DFT results

Crystal; Functional; Remark; Adsorption energy at the step foot, relative to the free atom (negative = bound) [eV]
a single Rh adatom at a close-packed step of Cu(100); r²SCAN+rVV10; "this method missed its lab check on metal adatoms; the adatom is metastable, as it's lower once it enters or rearranges the surface"; -4.712